DFT results

Q: What does optB88-vdW//rev-vdW-DF2 give for the reaction MoH2(EtCp)2* → MoH2(cyclo[C(CHCH3)CHCHCHCH])(EtCp)* + H* on Mo(110) precovered with 1.7 (EtCp) per nm² (lateral cell area: 1.75 nm²) (remark: the same calculation in rev-vdW-DF2 missed its lab check on clean surfaces' barriers)?
A: The ETS relative to the gas-phase reactant is -3.06 eV and the coverage-induced shift of the transition-state energy from its clean-surface value, both relative to the gas phase is 1.18 eV.

Task: estimate the rev-vdW-DF2 result for the reaction Ru(acac)2(CO)2* → Ru(acac)2(CO)* + CO* on Ru(10-15) precovered with 8.9 H per nm² (1.69 nm² cell, acac: acetylacetonate) (remark: this method missed its lab check on clean surfaces' barriers; any barrier to entering the layer is left out).
Answer: ETS relative to the gas-phase reactant -2.51 eV

Task: estimate the r²SCAN+rVV10//rev-vdW-DF2 result for the reaction Ir(MeCp)(chd)* → Ir(MeCp)* + chd* on Ir(211) precovered with 7.7 NH per nm² (1.82 nm² cell, chd: 1,3-cyclohexadiene) (remark: the same calculation in rev-vdW-DF2 missed its lab check on clean surfaces' barriers; the barrier may be far too high, as the path may not begin at the reactant's lowest pose; a lower path may have been missed; DFT didn't follow the whole path).
Answer: ETS relative to the gas-phase reactant -0.18 eV